{"compound": "hexagonal La2O3", "system": "Sr-vacancy pair (Sr_La–V_O), charge state +1, at the O site coordinated by 4 La at 2.37–2.45 Å", "method": "r²SCAN", "remark": "such values missed their lab check, which had only other elements", "initial-state La 3d binding-energy shift from the perfect crystal (mean over 3 atoms 3.2 Å from the defect's centre) [eV]": 0.04, "initial-state La 3d binding-energy shift from the perfect crystal (one atom 4.0 Å from the defect's centre) [eV]": 0.11, "initial-state La 3d binding-energy shift from the perfect crystal (mean over 2 atoms 4.7 Å from the defect's centre) [eV]": 0.03, "initial-state La 3d binding-energy shift from the perfect crystal (one atom 5.0 Å from the defect's centre) [eV]": 0.11}